Si(100)-(2×1) with one OH and one H coadsorbed on each dimer in a non-alternating arrangement along the row, surface Si atom (bonded to 3 Si, and to C of the adsorbate; 1.5 Å below the adsorbate-free surface's top heavy atom) beside reacted AlMe3 (split into C2H7AlO (with OH from the slab, on O) and CH3 (on Si)), coverage 0.85 per nm² by r²SCAN on r²SCAN+rVV10 geometries (remark: other products may be lower) → Bader atomic charge q(Si) in the electronic ground state 0.86 e, Si Bader charge (core-hole state, incl. hole charge) -0.67 e
α-cristobalite SiO2(101) with 4.9 single silanols per nm², surface Si atom (bonded to 3 O, and to C of the adsorbate; 1.7 Å below the adsorbate-free surface's top heavy atom) beside reacted GaMe (split into GaHO (with OH from the slab, with no bond to the surface) and CH3 (on Si)), coverage 0.61 per nm² by r²SCAN on r²SCAN+rVV10 geometries (remark: other products may be lower) → Bader atomic charge q(Si) in the electronic ground state 3.13 e, Si Bader charge (core-hole state, incl. hole charge) 3.01 e